Computed values

r2SCAN gives Mg4Pd3In (space group P4/mmm) a closest Mg–Pd contact distance of 2.72 Å and a closest Mg–In contact distance of 2.92 Å.
r2SCAN+rVV10 gives Br7ClNb3 (space group P3m1, trigonal) a closest Nb–Cl contact distance of 2.44 Å and a closest Nb–Br contact distance of 2.57 Å.
r2SCAN predicts that CuIn3Y8 (space group P6_3mc, hexagonal) has a closest Y–Cu contact distance of 2.74 Å, a closest Y–In contact distance of 3.11 Å and a first-neighbor distance r(Y–Y) of 3.38 Å.
r2SCAN+rVV10 gives BiPt2Te3 (space group P-3m1, trigonal) a closest Pt–Te contact distance of 2.66 Å and a closest Bi–Pt contact distance of 2.82 Å.
r2SCAN gives Ba2O17P6 (space group P2_1, monoclinic) a closest P–O contact distance of 1.46 Å and a closest Ba–O contact distance of 2.63 Å.
r2SCAN+rVV10 gives NH4CH2NS2 (space group Cc) a closest H–N contact distance of 1.01 Å, a closest C–N contact distance of 1.33 Å and a closest C–S contact distance of 1.71 Å.
r2SCAN predicts that As2HgO8Ti (space group C2/m, monoclinic) has a closest As–O contact distance of 1.68 Å, a closest Ti–O contact distance of 1.90 Å and a closest Hg–O contact distance of 2.03 Å.
r2SCAN+rVV10 predicts that At3FrK2 (space group P-3m1, trigonal) has a closest K–At contact distance of 3.61 Å and a closest Fr–At contact distance of 3.95 Å.
r2SCAN gives LuRh4B4-type B4Rh4Tm a first-neighbor distance r(B–B) of 1.76 Å, a closest Rh–B contact distance of 2.14 Å and a closest Tm–Rh contact distance of 2.87 Å.
r2SCAN predicts that MgNiRuSn (space group F-43m, cubic) has a closest Mg–Ni contact distance of 2.69 Å, a closest Mg–Ru contact distance of 2.69 Å and a closest Ni–Sn contact distance of 2.69 Å.
r2SCAN predicts that N4SrZnZr2 (space group Cmcm, orthorhombic) has a closest Zn–N contact distance of 1.97 Å, a closest Zr–N contact distance of 2.12 Å and a closest Sr–N contact distance of 2.54 Å.
r2SCAN gives AuCaPd4Sn2 (space group R-3m, rhombohedral) a closest Pd–Au contact distance of 2.70 Å, a closest Pd–Sn contact distance of 2.79 Å and a closest Ca–Pd contact distance of 2.92 Å.
r2SCAN+rVV10 gives RaPb5S6 (space group C2/m) a closest Pb–S contact distance of 2.86 Å and a closest Ra–S contact distance of 3.14 Å.
r2SCAN gives Fe4Pd7Pt (space group P-1) a closest Fe–Pd contact distance of 2.58 Å and a closest Fe–Pt contact distance of 2.70 Å.
r2SCAN predicts that B2Ni3Y (space group P6/mmm, hexagonal) has a closest Ni–B contact distance of 2.11 Å and a closest Y–B contact distance of 2.86 Å.
r2SCAN+U gives AgBa3Fe2O9 (space group P-3m1, trigonal) a closest Fe–O contact distance of 1.91 Å, a closest Ag–O contact distance of 2.12 Å and a closest Ba–O contact distance of 2.81 Å.
r2SCAN gives CaLiO3Tl (space group P2_1/m, monoclinic) a closest Li–O contact distance of 1.86 Å, a closest Tl–O contact distance of 2.20 Å and a closest Ca–O contact distance of 2.36 Å.
r2SCAN gives CoHf2Sn2 (space group C2/m, monoclinic) a closest Co–Sn contact distance of 2.54 Å and a closest Hf–Co contact distance of 2.67 Å.
r2SCAN+U predicts that GaCrVO6 (space group P42nm) has a closest V–O contact distance of 1.79 Å, a closest Cr–O contact distance of 1.88 Å and a closest Ga–O contact distance of 1.94 Å.
r2SCAN predicts that La2Rh3ZnSi4 (space group P-4m2) has a closest Rh–Si contact distance of 2.43 Å, a closest Zn–Si contact distance of 2.51 Å and a closest La–Si contact distance of 3.21 Å.
r2SCAN+rVV10 predicts that C11H13ClN2O (space group P-1) has a closest H–Cl contact distance of 1.92 Å.
r2SCAN+rVV10 gives K3Rb2S3 (space group I4/m, tetragonal) a first-neighbor distance r(S–S) of 2.13 Å, a first-neighbor distance r(K–K) of 2.98 Å, a closest K–S contact distance of 3.09 Å and a closest Rb–K contact distance of 3.37 Å.
r2SCAN predicts that Au3Ca2Ge2In4 (space group Cmmm, orthorhombic) has a closest Au–Ge contact distance of 2.47 Å, a closest Au–In contact distance of 2.80 Å and a closest Ca–Ge contact distance of 3.26 Å.
r2SCAN gives AlS9SbY4 (space group Aea2, orthorhombic) a closest Al–S contact distance of 2.25 Å, a closest Sb–S contact distance of 2.45 Å and a closest Y–S contact distance of 2.68 Å.
r2SCAN+rVV10 predicts that EuKPSe4 (space group Pnma, orthorhombic) has a closest P–Se contact distance of 2.19 Å, a closest Eu–Se contact distance of 3.07 Å and a closest K–Se contact distance of 3.38 Å.
r2SCAN+rVV10 predicts that Bi2Sr (space group Cmcm, orthorhombic) has a first-neighbor distance r(Bi–Bi) of 3.13 Å and a closest Sr–Bi contact distance of 3.43 Å.
r2SCAN+rVV10 predicts that Ag2GaSnTe4 (space group Fmm2) has a closest Ga–Te contact distance of 2.62 Å, a closest Ag–Te contact distance of 2.76 Å and a closest Sn–Te contact distance of 2.91 Å.
r2SCAN gives BrCuO4Tc (space group P-1, triclinic) a closest Tc–O contact distance of 1.68 Å, a closest Cu–O contact distance of 1.97 Å and a closest Cu–Br contact distance of 2.38 Å.
r2SCAN predicts that NiSi2Tb3 (space group Pnma, orthorhombic) has a closest Ni–Si contact distance of 2.44 Å and a closest Tb–Ni contact distance of 2.81 Å.
r2SCAN predicts that AuBa2Rh (space group Amm2, orthorhombic) has a closest Rh–Au contact distance of 2.77 Å, a closest Ba–Au contact distance of 3.29 Å and a closest Ba–Rh contact distance of 3.30 Å.
r2SCAN+rVV10 predicts that C2H18CdN2O12S2 (space group P-1, triclinic) has a closest H–O contact distance of 0.98 Å, a closest N–H contact distance of 1.03 Å, a closest H–C contact distance of 1.09 Å, a closest S–O contact distance of 1.48 Å and a closest Cd–O contact distance of 2.28 Å.
r2SCAN gives Zr6MoRh (space group I4/mmm) a closest Zr–Mo contact distance of 2.85 Å, a closest Zr–Rh contact distance of 2.85 Å and a first-neighbor distance r(Zr–Zr) of 3.09 Å.